DFT results

[r²SCAN] LaNiCuSi2 [P4/nmm, tetragonal], (100)-oriented surface, 8.2 Å film: work function = 3.85 eV
[HSEsol] Mo4MnB2Si [Fmmm, orthorhombic] (remark: not the ground state): density of states within about 0.4 eV of the Fermi level = 0.392 states/eV per atom, spin polarisation near the Fermi level = 23.19 %, largest spin moment on one atom = 3.287 μB
[GGA-PBEsol] MnNi2Ga3 [P4/mmm, tetragonal], (110)-oriented surface, 7.7 Å film: work function = 4.75 eV
[GGA-PBEsol] Pt5Cu2Ga [Pbam, orthorhombic]: volume = 14.0 Å³ per atom
[GGA-PBEsol] Au2Al [I41/amd], (001) surface, 5.7 Å film: density of states within about 0.2 eV of the Fermi level = 0.417 states/eV per atom
[r²SCAN] Fe5Ni [C2/m, monoclinic] (remark: not the ground state): calculated band gap = 0.00 eV
[N12-SX] Rb2GeCl3Br [Fmm2]: calculated band gap = 2.36 eV
[r2SCAN+SOC] ordered Cd0.75Zn0.25Se0.5Te0.5 [Pmm2, orthorhombic], Ga_{Cd} (site 1 of 3), 1 in 12 (remark: doubtful: it includes the strain energy of another functional's geometry): substitution energy = 1.16 eV